[r²SCAN] Ni3Al (Pm-3m), P at a vacancy trap on the Al sublattice (remark: not checked against measurements; run without spin, though r2SCAN would give the crystal moments): log10 of the vacancy concentration per host atom required to trap 50% of the P at 100 °C = -53.0, log10 of the vacancy concentration per host atom required to trap 50% of the P at 400 °C = -30.3, log10 of the vacancy concentration per host atom required to trap 50% of the P at 800 °C = -19.8